Computed values

We ran DFT-PBEsol on F diffusing interstitially in hexagonal close-packed Ti (path: the lowest for long-range travel) (remark: it may have changed its form; this method missed its lab check) and found that its lowest migration barrier over all orientations with uniaxial stress along [100] giving -1% strain is 1.334 eV.